Computed values

[r2SCAN+rVV10] Sr6TeSe5 (C2/m), T = 600 K: lattice thermal conductivity along the a axis = 3.6 W/(m K), lattice thermal conductivity along the b axis = 3.3 W/(m K), κ_lat (c axis) = 3.6 W/(m K)
[r²SCAN] Nb5Pd4P4 (I4/m): plasma frequency along the a axis = 2.6 eV, c-axis plasma frequency = 2.7 eV